r2SCAN+rVV10 gives an O atom (bonded to W) of intact adsorbed WOCl4 on (2×2)-O_fcc/Ir(111) at θ_O = 0.25 (surface coverage 0.98 nm⁻²) (remark: partly dissociated, with a bond stretched by over 18%; at best metastable, as a reacted form is lower; a bond of the surface opens) a length of the O–W bond of 1.69 Å and a height above the topmost non-hydrogen atom of the adsorbate-free surface of 3.0 Å.